{"compound": "bare (10-10) face of beta-Si₃N₄", "system": "surface N atom (bonded to 2 Si, and to Hf of the adsorbate; level with the adsorbate-free surface's top heavy atom; one of 2 alike) beside reacted HfCl4 (split into Cl2Hf (on N and Si) and 2 × Cl (on Si)), θ = 0.76 nm⁻²", "method": "r2SCAN on r2SCAN+rVV10 geometries", "remark": "other products may be lower", "net Bader charge of the nitrogen atom in the ground state [e]": -2.04, "Bader charge of N with the core hole (hole charge included) [e]": -1.58, "initial-state ΔBE(N 1s) range across like atoms (max − min) [eV]": 0.10}
{"compound": "amorphous SiO2 with 4.1 OH per nm²", "system": "N atom (in C2H6NSn; bonded to 2 C and Sn) of the adsorbed product of the step O-H* + (O)2Sn(NMe2)2* → (O)3Sn(NMe2)* + HNMe2 (earlier: Sn(NMe2)4 binds at O-H and loses NMe2 as HNMe2, then the grafted group loses NMe2 as HNMe2 to another O-H), coverage 0.69 per nm²", "method": "r2SCAN on r2SCAN+rVV10 geometries", "remark": "one small patch, and a learned potential made the glass; the surface is metastable, as it has a lower form; the product may have lower forms", "net Bader charge of the nitrogen atom in the ground state [e]": -1.25, "Bader charge of N with the core hole (hole charge included) [e]": -1.17, "increase in the adsorbate's Bader electron population with the core hole (an overestimate of the charge transfer)": 0.28}